olivine-type GeNaO4Sm (at 600 K) was studied in DFT (r2SCAN), where its lattice thermal conductivity (a) equals 1.7 W/(m K), its lattice thermal conductivity (b) equals 2.3 W/(m K) and its lattice thermal conductivity (c) equals 1.8 W/(m K).
Within DFT (r2SCAN), Mg2ZnO3 (Cmc21) (at 600 K) is found to have a lattice thermal conductivity (a) of 12 W/(m K), a lattice thermal conductivity (b) of 12 W/(m K) and a lattice thermal conductivity (c) of 16 W/(m K).
Within r2SCAN+U, AlCrIn2O6 (R3) (at 300 K) is found to have a lattice thermal conductivity of 13 W/(m K), an isotopically pure lattice thermal conductivity of 13 W/(m K), a lattice thermal conductivity in 100 nm grains of 6.3 W/(m K), a lattice thermal diffusivity of 4.5 mm²/s, an isochoric heat capacity of 2.90 MJ/(m³ K) and a heat capacity weighted anharmonic linewidth percent of frequency of 1.4.
CoF6Pt (R-3) (at 600 K) was studied in r2SCAN+U, where its lattice thermal conductivity (a) equals 3.9 W/(m K), its lattice thermal conductivity (b) equals 3.9 W/(m K) and its lattice thermal conductivity (c) equals 5.3 W/(m K).